At the PET-OMAD-S (machine-learned potential) level, Na<sub>3</sub>LiGa<sub>4</sub>C<sub>4</sub> (space group P-6m2) (remark: without LO-TO splitting) shows a highest zone-center phonon of 726 cm-1.

At the GW (G₀W₀@HSE06) level, Fe<sub>3</sub>AlInSi<sub>3</sub> (space group P-1) (ε<sub>biax</sub> = +2% in the (001) plane) (remark: doubtful: the run may have ended in a false, metastable or unconverged electronic or spin state) shows a calculated smallest direct gap of 1.059 eV.